DFT results

Calculations on the (1-11) surface of C12H12BIN8Pb (space group P-1) (ending in H (out of BC3NH3) over C (out of C2N2H), H (out of NH), CH, H (out of PbCH2), half a plane of N, PbCH (out of PbCH2), C, C, N (out of NH), CN2H (out of C2N2H), NH, C2H, BC3NH2 (out of BC3NH3) and CN2H2I, from the bulk band edges) with r2SCAN+rVV10 yield an ionization potential of 4.98 eV. Calculations on Gd2C2BrCl (space group Cm, monoclinic) with r2SCAN+rVV10 yield an E_f of -1.38 eV atom⁻¹. Calculations on the beryllium–nitrogen complex (Be_In–N_P) in ZB indium phosphide with DFT-HSE06 yield a magnetic moment (q = +2) of 1 μB and a magnetic moment (q = -1) of 0 μB. With DFT-HSE06, we obtain for the BiMnS2Cl(001) surface (space group Pnma, orthorhombic) (Bi-terminated, with SCl beneath, from the bulk band edges) an ionization potential of 5.25 eV.